At the r2SCAN+D3(BJ)-ATM level, Cs4SnGeI11Cl [Cm] shows a mixing energy relative to Cs<sub>4</sub>SnGeCl<sub>12</sub> and Cs<sub>4</sub>SnGeI<sub>12</sub> in the R-3m structure of 7.515 meV/atom.